gaseous RhMe, name: methylrhodium; G0W0@ωB97X-D3(BJ)//ωB97X-D3(BJ) (remark: not checked against measurements; a ground state's spin is unsure); negative of the energy of occupied level 1 relative to vacuum, counted from the highest, degenerate levels grouped: 7.9 eV; negative of the energy of occupied level 2 relative to vacuum, counted from the highest, degenerate levels grouped: 8.3 eV; negative of the energy of occupied level 3 relative to vacuum, counted from the highest, degenerate levels grouped: 8.6 eV; negative of the energy of occupied level 4 relative to vacuum, counted from the highest, degenerate levels grouped: 9.1 eV; negative of the energy of occupied level 5 relative to vacuum, counted from the highest, degenerate levels grouped: 9.6 eV; negative of the energy of occupied level 6 relative to vacuum, counted from the highest, degenerate levels grouped: 10.0 eV
gaseous GaMe(OSiH3), name: methyl(siloxo)gallium; G0W0@ωB97X-D3(BJ)//ωB97X-D3(BJ) (remark: not checked against measurements); negative of the energy of occupied level 1 relative to vacuum, counted from the highest, degenerate levels grouped: 8.0 eV; negative of the energy of occupied level 2 relative to vacuum, counted from the highest, degenerate levels grouped: 11.1 eV; negative of the energy of occupied level 3 relative to vacuum, counted from the highest, degenerate levels grouped: 11.4 eV; negative of the energy of occupied level 4 relative to vacuum, counted from the highest, degenerate levels grouped: 11.5 eV; negative of the energy of occupied level 5 relative to vacuum, counted from the highest, degenerate levels grouped: 12.2 eV; negative of the energy of occupied level 6 relative to vacuum, counted from the highest, degenerate levels grouped: 13.2 eV
gaseous Sn(OAc)2, name: bis(acetato)tin; G0W0@ωB97X-D3(BJ)//ωB97X-D3(BJ); negative of the energy of occupied level 1 relative to vacuum, counted from the highest, degenerate levels grouped: 9.4 eV
gaseous VCpF, name: (cyclopentadienyl)fluorovanadium; G0W0@ωB97X-D3(BJ)//ωB97X-D3(BJ) (remark: not checked against measurements); negative of the energy of occupied level 1 relative to vacuum, counted from the highest, degenerate levels grouped: 7.7 eV; negative of the energy of occupied level 2 relative to vacuum, counted from the highest, degenerate levels grouped: 8.0 eV; negative of the energy of occupied level 3 relative to vacuum, counted from the highest, degenerate levels grouped: 9.5 eV; negative of the energy of occupied level 4 relative to vacuum, counted from the highest, degenerate levels grouped: 9.7 eV; negative of the energy of occupied level 5 relative to vacuum, counted from the highest, degenerate levels grouped: 13.3 eV; negative of the energy of occupied level 6 relative to vacuum, counted from the highest, degenerate levels grouped: 13.6 eV
gaseous BMe2(StBu), name: (tert-butanethiolato)dimethylborane; G0W0@ωB97X-D3(BJ)//ωB97X-D3(BJ); negative of the energy of occupied level 1 relative to vacuum, counted from the highest, degenerate levels grouped: 9.4 eV; negative of the energy of occupied level 2 relative to vacuum, counted from the highest, degenerate levels grouped: 10.2 eV; negative of the energy of occupied level 3 relative to vacuum, counted from the highest, degenerate levels grouped: 10.9 eV; negative of the energy of occupied level 4 relative to vacuum, counted from the highest, degenerate levels grouped: 11.9 eV; negative of the energy of occupied level 5 relative to vacuum, counted from the highest, degenerate levels grouped: 12.3 eV; negative of the energy of occupied level 6 relative to vacuum, counted from the highest, degenerate levels grouped: 13.2 eV
gaseous GaMe(tBu), name: (tert-butyl)(methyl)gallium; G0W0@ωB97X-D3(BJ)//ωB97X-D3(BJ) (remark: not checked against measurements); negative of the energy of occupied level 1 relative to vacuum, counted from the highest, degenerate levels grouped: 6.9 eV; negative of the energy of occupied level 2 relative to vacuum, counted from the highest, degenerate levels grouped: 8.7 eV; negative of the energy of occupied level 3 relative to vacuum, counted from the highest, degenerate levels grouped: 9.2 eV; negative of the energy of occupied level 4 relative to vacuum, counted from the highest, degenerate levels grouped: 11.8 eV; negative of the energy of occupied level 5 relative to vacuum, counted from the highest, degenerate levels grouped: 12.1 eV; negative of the energy of occupied level 6 relative to vacuum, counted from the highest, degenerate levels grouped: 12.7 eV
gaseous VCl, name: vanadium monochloride; G0W0@ωB97X-D3(BJ)//ωB97X-D3(BJ) (remark: not checked against measurements); negative of the energy of occupied level 1 relative to vacuum, counted from the highest, degenerate levels grouped: 7.3 eV; negative of the energy of occupied level 2 relative to vacuum, counted from the highest, degenerate levels grouped: 8.3 eV; negative of the energy of occupied level 3 relative to vacuum, counted from the highest, degenerate levels grouped: 8.4 eV; negative of the energy of occupied level 4 relative to vacuum, counted from the highest, degenerate levels grouped: 8.7 eV; negative of the energy of occupied level 5 relative to vacuum, counted from the highest, degenerate levels grouped: 10.8 eV; negative of the energy of occupied level 6 relative to vacuum, counted from the highest, degenerate levels grouped: 11.1 eV
gaseous BH(OiPr), name: hydrido(isopropoxo)boron; G0W0@ωB97X-D3(BJ)//ωB97X-D3(BJ) (remark: not checked against measurements); negative of the energy of occupied level 1 relative to vacuum, counted from the highest, degenerate levels grouped: 7.9 eV; negative of the energy of occupied level 2 relative to vacuum, counted from the highest, degenerate levels grouped: 11.9 eV; negative of the energy of occupied level 3 relative to vacuum, counted from the highest, degenerate levels grouped: 12.3 eV; negative of the energy of occupied level 4 relative to vacuum, counted from the highest, degenerate levels grouped: 13.4 eV; negative of the energy of occupied level 5 relative to vacuum, counted from the highest, degenerate levels grouped: 13.5 eV; negative of the energy of occupied level 6 relative to vacuum, counted from the highest, degenerate levels grouped: 13.8 eV
gaseous ReBr3, name: rhenium tribromide; G0W0@ωB97X-D3(BJ)//ωB97X-D3(BJ) (remark: not checked against measurements); negative of the energy of occupied level 1 relative to vacuum, counted from the highest, degenerate levels grouped: 8.6 eV; negative of the energy of occupied level 2 relative to vacuum, counted from the highest, degenerate levels grouped: 9.4 eV; negative of the energy of occupied level 3 relative to vacuum, counted from the highest, degenerate levels grouped: 9.7 eV; negative of the energy of occupied level 4 relative to vacuum, counted from the highest, degenerate levels grouped: 10.4 eV; negative of the energy of occupied level 5 relative to vacuum, counted from the highest, degenerate levels grouped: 10.8 eV; negative of the energy of occupied level 6 relative to vacuum, counted from the highest, degenerate levels grouped: 11.1 eV
gaseous Ru(CO)2(PH3), name: dicarbonyl(phosphine)ruthenium; G0W0@ωB97X-D3(BJ)//ωB97X-D3(BJ) (remark: not checked against measurements); negative of the energy of occupied level 1 relative to vacuum, counted from the highest, degenerate levels grouped: 6.7 eV; negative of the energy of occupied level 2 relative to vacuum, counted from the highest, degenerate levels grouped: 7.9 eV; negative of the energy of occupied level 3 relative to vacuum, counted from the highest, degenerate levels grouped: 8.1 eV; negative of the energy of occupied level 4 relative to vacuum, counted from the highest, degenerate levels grouped: 9.2 eV; negative of the energy of occupied level 5 relative to vacuum, counted from the highest, degenerate levels grouped: 11.7 eV; negative of the energy of occupied level 6 relative to vacuum, counted from the highest, degenerate levels grouped: 14.3 eV
gaseous MnO2, name: manganese dioxide; G0W0@ωB97X-D3(BJ)//ωB97X-D3(BJ) (remark: not checked against measurements); negative of the energy of occupied level 1 relative to vacuum, counted from the highest, degenerate levels grouped: 10.2 eV; negative of the energy of occupied level 2 relative to vacuum, counted from the highest, degenerate levels grouped: 11.2 eV; negative of the energy of occupied level 3 relative to vacuum, counted from the highest, degenerate levels grouped: 11.6 eV; negative of the energy of occupied level 4 relative to vacuum, counted from the highest, degenerate levels grouped: 11.9 eV; negative of the energy of occupied level 5 relative to vacuum, counted from the highest, degenerate levels grouped: 12.7 eV; negative of the energy of occupied level 6 relative to vacuum, counted from the highest, degenerate levels grouped: 13.7 eV
gaseous TaOCl3, name: trichlorooxotantalum; G0W0@ωB97X-D3(BJ)//ωB97X-D3(BJ) (remark: not checked against measurements); negative of the energy of occupied level 1 relative to vacuum, counted from the highest, degenerate levels grouped: 12.2 eV; negative of the energy of occupied level 2 relative to vacuum, counted from the highest, degenerate levels grouped: 12.4 eV; negative of the energy of occupied level 3 relative to vacuum, counted from the highest, degenerate levels grouped: 12.6 eV; negative of the energy of occupied level 4 relative to vacuum, counted from the highest, degenerate levels grouped: 13.1 eV; negative of the energy of occupied level 5 relative to vacuum, counted from the highest, degenerate levels grouped: 13.9 eV; negative of the energy of occupied level 6 relative to vacuum, counted from the highest, degenerate levels grouped: 13.9 eV
gaseous Zn(CH2tBu)Cl, name: chloro(neopentyl)zinc; G0W0@ωB97X-D3(BJ)//ωB97X-D3(BJ); negative of the energy of occupied level 1 relative to vacuum, counted from the highest, degenerate levels grouped: 10.1 eV
gaseous NMe3, name: trimethylamine; G0W0@ωB97X-D3(BJ)//ωB97X-D3(BJ); negative of the energy of occupied level 1 relative to vacuum, counted from the highest, degenerate levels grouped: 8.7 eV; negative of the energy of occupied level 2 relative to vacuum, counted from the highest, degenerate levels grouped: 12.9 eV; negative of the energy of occupied level 3 relative to vacuum, counted from the highest, degenerate levels grouped: 13.3 eV; negative of the energy of occupied level 4 relative to vacuum, counted from the highest, degenerate levels grouped: 14.0 eV; negative of the energy of occupied level 5 relative to vacuum, counted from the highest, degenerate levels grouped: 16.0 eV; negative of the energy of occupied level 6 relative to vacuum, counted from the highest, degenerate levels grouped: 16.1 eV
gaseous SbMe2(NCO), name: (isocyanato)dimethylantimony; G0W0@ωB97X-D3(BJ)//ωB97X-D3(BJ); negative of the energy of occupied level 1 relative to vacuum, counted from the highest, degenerate levels grouped: 9.2 eV
gaseous Al(allyl)Me2, name: (allyl)dimethylaluminium; G0W0@ωB97X-D3(BJ)//ωB97X-D3(BJ); negative of the energy of occupied level 1 relative to vacuum, counted from the highest, degenerate levels grouped: 8.8 eV
gaseous Al(C5Me5)Me, name: methyl(pentamethylcyclopentadienyl)aluminium; G0W0@ωB97X-D3(BJ)//ωB97X-D3(BJ) (remark: not checked against measurements); negative of the energy of occupied level 1 relative to vacuum, counted from the highest, degenerate levels grouped: 5.8 eV; negative of the energy of occupied level 2 relative to vacuum, counted from the highest, degenerate levels grouped: 8.0 eV; negative of the energy of occupied level 3 relative to vacuum, counted from the highest, degenerate levels grouped: 8.3 eV; negative of the energy of occupied level 4 relative to vacuum, counted from the highest, degenerate levels grouped: 10.0 eV; negative of the energy of occupied level 5 relative to vacuum, counted from the highest, degenerate levels grouped: 10.6 eV; negative of the energy of occupied level 6 relative to vacuum, counted from the highest, degenerate levels grouped: 11.8 eV
gaseous Mo(NtBu)2(OH)2, name: bis(tert-butylimido)dihydroxomolybdenum; G0W0@ωB97X-D3(BJ)//ωB97X-D3(BJ) (remark: not checked against measurements); negative of the energy of occupied level 1 relative to vacuum, counted from the highest, degenerate levels grouped: 8.8 eV; negative of the energy of occupied level 2 relative to vacuum, counted from the highest, degenerate levels grouped: 9.1 eV; negative of the energy of occupied level 3 relative to vacuum, counted from the highest, degenerate levels grouped: 9.8 eV; negative of the energy of occupied level 4 relative to vacuum, counted from the highest, degenerate levels grouped: 10.0 eV; negative of the energy of occupied level 5 relative to vacuum, counted from the highest, degenerate levels grouped: 11.0 eV; negative of the energy of occupied level 6 relative to vacuum, counted from the highest, degenerate levels grouped: 12.1 eV
gaseous IF2, name: iodine difluoride; G0W0@ωB97X-D3(BJ)//ωB97X-D3(BJ) (remark: not checked against measurements); negative of the energy of occupied level 1 relative to vacuum, counted from the highest, degenerate levels grouped: 11.0 eV; negative of the energy of occupied level 2 relative to vacuum, counted from the highest, degenerate levels grouped: 11.3 eV; negative of the energy of occupied level 3 relative to vacuum, counted from the highest, degenerate levels grouped: 11.8 eV; negative of the energy of occupied level 4 relative to vacuum, counted from the highest, degenerate levels grouped: 13.4 eV; negative of the energy of occupied level 5 relative to vacuum, counted from the highest, degenerate levels grouped: 13.9 eV; negative of the energy of occupied level 6 relative to vacuum, counted from the highest, degenerate levels grouped: 14.2 eV
gaseous Ga(vinyl)3, name: trivinylgallium; G0W0@ωB97X-D3(BJ)//ωB97X-D3(BJ); negative of the energy of occupied level 1 relative to vacuum, counted from the highest, degenerate levels grouped: 10.0 eV
gaseous BBr3, name: boron tribromide; G0W0@ωB97X-D3(BJ)//ωB97X-D3(BJ); negative of the energy of occupied level 1 relative to vacuum, counted from the highest, degenerate levels grouped: 10.6 eV; negative of the energy of occupied level 2 relative to vacuum, counted from the highest, degenerate levels grouped: 11.4 eV; negative of the energy of occupied level 3 relative to vacuum, counted from the highest, degenerate levels grouped: 13.1 eV; negative of the energy of occupied level 4 relative to vacuum, counted from the highest, degenerate levels grouped: 14.3 eV; negative of the energy of occupied level 5 relative to vacuum, counted from the highest, degenerate levels grouped: 16.9 eV
gaseous HNSi, name: iminosilylene; G0W0@ωB97X-D3(BJ)//ωB97X-D3(BJ); negative of the energy of occupied level 1 relative to vacuum, counted from the highest, degenerate levels grouped: 10.6 eV; negative of the energy of occupied level 2 relative to vacuum, counted from the highest, degenerate levels grouped: 11.5 eV; negative of the energy of occupied level 3 relative to vacuum, counted from the highest, degenerate levels grouped: 17.6 eV
gaseous Fe(dmbd), name: (2,3-dimethylbutadiene)iron; G0W0@ωB97X-D3(BJ)//ωB97X-D3(BJ) (remark: not checked against measurements); negative of the energy of occupied level 1 relative to vacuum, counted from the highest, degenerate levels grouped: 6.5 eV; negative of the energy of occupied level 2 relative to vacuum, counted from the highest, degenerate levels grouped: 7.0 eV; negative of the energy of occupied level 3 relative to vacuum, counted from the highest, degenerate levels grouped: 7.5 eV; negative of the energy of occupied level 4 relative to vacuum, counted from the highest, degenerate levels grouped: 7.9 eV; negative of the energy of occupied level 5 relative to vacuum, counted from the highest, degenerate levels grouped: 9.1 eV; negative of the energy of occupied level 6 relative to vacuum, counted from the highest, degenerate levels grouped: 10.0 eV
gaseous RuEt, name: ethylruthenium; G0W0@ωB97X-D3(BJ)//ωB97X-D3(BJ) (remark: not checked against measurements; a species has a lower, rearranged form); negative of the energy of occupied level 1 relative to vacuum, counted from the highest, degenerate levels grouped: 6.8 eV; negative of the energy of occupied level 2 relative to vacuum, counted from the highest, degenerate levels grouped: 7.3 eV; negative of the energy of occupied level 3 relative to vacuum, counted from the highest, degenerate levels grouped: 8.6 eV; negative of the energy of occupied level 4 relative to vacuum, counted from the highest, degenerate levels grouped: 9.0 eV; negative of the energy of occupied level 5 relative to vacuum, counted from the highest, degenerate levels grouped: 9.2 eV; negative of the energy of occupied level 6 relative to vacuum, counted from the highest, degenerate levels grouped: 10.1 eV